According to HSE06+TS (on r2SCAN+rVV10's structures), Mg2Hg2Te3I2 in I-4m2 (scheme: MBD-FI, parts: layers) has an interlayer binding energy at the HSE06+TS level of 13.2 meV Å⁻².

At the HSE06+TS (on r2SCAN+D4's structures) level, BiAsO₃ in Pna2₁ (scheme: MBD-FI, parts: layers) shows an interlayer binding energy at the HSE06+TS level of 20.5 meV Å⁻².

According to HSE06+TS (on r2SCAN+rVV10's structures), α-HfMo₂O₈ (scheme: MBD-FI, parts: layers) has an interlayer binding energy at the HSE06+TS level of 39.6 meV Å⁻².